Rb2Cd2SnTe4 [C2/m], on the lattice of Cs2Cd2SnTe4 / r²SCAN (remark: without LO-TO splitting) / highest zone-center phonon frequency 157 cm-1
Ag3CuNi [#8] / HSE06 / calculated band gap 0.00 eV
AsCa2MgSb [#36], pressurized to 4 GPa / revM11 / calculated band gap 5.85 eV
ordered Cd0.5Hg0.5Se [#31] / PBEsol (remark: without LO-TO splitting) / highest zone-center phonon frequency 185 cm-1
Ag3C6LiNa2 [#155], uniaxially strained by +0.75% along [11-20] / HSE06 / calculated band gap 3.08 eV
tetragonal Heusler CoRh2Sb / PBEsol+SOC / calculated band gap 0.00 eV
AlC3NSn3 [#6] / HSE06 / density 6.158 g/cm³ / mean distance to the nearest neighbour 2.079 Å / lattice constant a 5.629 Å / lattice constant b 3.467 Å / lattice constant c 5.985 Å / β of the conventional cell 90.35 °
HgSbOSe [C2] / MACE-MPA-0 (machine-learned potential) (remark: doubtful) / lowest optical phonon at the zone centre (negative if imaginary) 17.93 cm⁻¹
ordered MoGe0.2Si0.8 [#123] / TM (remark: doubtful) / density of states within about 0.2 eV of the Fermi level 1.073 states/eV per atom
ordered Mg0.8Hg0.2O [#87] / SevenNet-0 (machine-learned potential) / lowest optical phonon at the zone centre (negative if imaginary) 103.8 cm⁻¹
F6RaRb [#200], +2% uniaxial deformation along [001], cell otherwise fixed / r²SCAN+SOC / density of states within about 0.2 eV of the Fermi level 1.376 states/eV per atom / energy relative to the unstrained cell 0.921 meV/atom / uniaxial stress, positive in tension 0.754 GPa
N3ScZr2 [#71] / HSE06 (remark: doubtful: it includes the strain energy of another functional's geometry) / formation energy -1.96 eV/atom